rhombohedral Ga1 N2 Sc1 in R-3m; rev-vdW-DF2; elastic Debye temperature 631.2 K
orthorhombic N2 O1 Ti2 in Cmc21; PBE; elastic Debye temperature 427.0 K
ScGa2AlN4 in P-42m; r²SCAN; elastic Debye temperature 607.5 K
orthorhombic Cs2 Hg1 Te2 in Pbam; PBEsol; elastic Debye temperature 88.60 K
B1 GaP; GFN1-xTB (tight binding); elastic Debye temperature 354.0 K [measured: GaP (cubic, F-43m): Debye temperature 460 K]
monoclinic C2 Mg2 O3 Se3 in C2; PBE; elastic Debye temperature 195.6 K
rhombohedral Hf1 Zr1 in R-3m; PET-OMat-S (machine-learned potential); elastic Debye temperature 218.6 K
double perovskite Ba2ScNbO6 in Fm-3m; PBEsol; elastic Debye temperature 552.5 K
orthorhombic As3 Ga4 P1 in Amm2, in the Al4PAs3 lattice; PBEsol; elastic Debye temperature 352.6 K
B2 RhFe in Pm-3m; PBEsol; elastic Debye temperature 417.5 K
CdZnSe2 in P3m1; SevenNet-l3i5+D3(BJ) (machine-learned potential); elastic Debye temperature 182.8 K
orthorhombic Hf1 O8 Zr3 in C222; LDA; elastic Debye temperature 366.8 K
cubic Al2 Pt1 Ti1 in Fm-3m; PBE; elastic Debye temperature 346.7 K
In2GaSb2As in Imm2; PBE+D3(BJ) (remark: doubtful); elastic Debye temperature 221.9 K
MgZnSe2 in P3m1; PBE; elastic Debye temperature 249.8 K
cubic Mn3 Pt1 in Pm-3m; PBE (remark: not the ground state); elastic Debye temperature 538.3 K
In2Al3NAs4 in Cm; MACE-MPA-0 (machine-learned potential); elastic Debye temperature 297.6 K
rhombohedral Al4 As1 P2 Sb1 in R3m; r²SCAN+SOC; elastic Debye temperature 423.6 K